DFT results

When an In atom (bonded to 6 O at 2.08 to 2.55 Å) in amorphous InGaZnO4 of low density (5.53 g/cm³) (defect-free, quenched sample 1) is calculated with LAK on r2SCAN geometries (remark: such values missed their lab check, which had only other elements; a learned potential made the glass), the indium-115 quadrupolar coupling C_Q is -219 MHz.